* adsorbate-free (1̄11) face of monoclinic-phase HfO₂, band of the symmetric Si-C stretch of CH3 bonded to Si (one mode per cell) at the reacting site after the step SiMe3Cl → SiMe3* + Cl*, 1.3 nm² cell: r²SCAN+rVV10 (remark: the product may have lower forms) mean bond distance of the stretching bonds 1.864 Å, longitudinal interatomic force constant (Cartesian IFC) of the bond 14.9 eV/Å²
* reaction Rh(hfac)(CO)2* + H* → Rh(CO)2* + Hhfac* on Rh(211), Hhfac: hexafluoroacetylacetone (enol), hfac: hexafluoroacetylacetonate: RPBE//rev-vdW-DF2 (remark: this method puts whole depositions too far uphill) ΔE of reaction with adsorbates at infinite separation -0.33 eV
* monoclinic zirconia, S-for-O substitution, charge -1, spin 1/2, on the O site with 3 Zr at a mean 2.09 Å, about C1 symmetry, nucleus: O with 4 Zr at 2.15 to 2.28 Å, 3.82 Å from the atom with the most spin: DD-PBE0 on HSE06 geometries isotropic hyperfine interaction with the oxygen-17 nucleus -0.44 MHz, A_dip(¹⁷O) (A∥ = A_iso + 2A_dip) -2.24 MHz, ¹⁷O quadrupolar coupling constant C_Q -0.51 MHz, Voronoi spin population of the atom 0.021 electrons
* alpha-quartz silica [P3₂21], defect pair of a S-for-O substitution and a Sn-for-Si substitution, net spin 0 μB at charge +2 and 1 μB at charge +1, in a metastable form at charge +2: DFT (r2SCAN) (remark: it has rearranged away from the named sites; one charge is never the lowest (negative U); one charge would lose its carrier to a band; one vibration describes it poorly; from an extrapolated curve; such values missed their lab check) Huang-Rhys parameter for charge state +2, from the relaxed geometry of charge state +1 51